Computed values

Li2PtCd (space group F-43m, #216) / DFT (PBE) / frequency of the lowest Γ-point optical mode (negative values denote imaginary frequencies): 122.5 1/cm
SrSnS2 (space group P2_1/c, #14) / r²SCAN+D3(BJ)-ATM / average volume per atom: 26.1 Å³/atom
WN (space group P63/mmc) / DFT (PBEsol) (remark: without LO-TO splitting) / highest Γ-point phonon frequency: 628 1/cm
GeSn5N8 (space group Pm) / SevenNet-0 (machine-learned potential) (remark: without LO-TO splitting) / highest Γ-point phonon frequency: 738 1/cm
HfV3O8 (space group C2/m, #12) / DFT (PBEsol) (remark: doubtful) / ΔE_f: -2.70 eV per atom
VSn2S6 (space group P-3m1, #164) / r2SCAN meta-GGA / total magnetic moment per atom: 0.11 μB/atom
ordered In0.5Ga0.5S (space group P4/mmm, #123) / DFT (PBE) / bulk modulus B: 62 GPa
ordered Ta0.5Nb0.5P (space group Cm, #8), +0.8% biaxial strain in the (010) plane / DFT (PBEsol) / a: 11.87 Å / lattice constant b: 3.289 Å / c: 10.04 Å / crystal density: 8.896 g/cc / mean nearest-neighbor separation: 2.523 Å / minimum first-shell coordination distance d_min of Ta: 2.519 Å
ordered MgSe0.25Te0.75 (space group P-4m2, #115), +0.75% biaxial strain in the (100) plane / TPSS / average volume per atom: 32.6 Å³/atom
La2ScInO6 (space group P2_1/c, #14) / vdW-DF-C09 / theoretical bandgap: 4.25 eV
ordered PbS0.5Se0.5 (space group R-3m, #166), -0.75% biaxial strain in the (0001) plane / DFT (PBE) / (0001) out-of-plane strain: 0.752 %
LaMnZn2 (space group P4/mmm, #123) / r2SCAN meta-GGA / total magnetic moment per atom: 0.92 μB/atom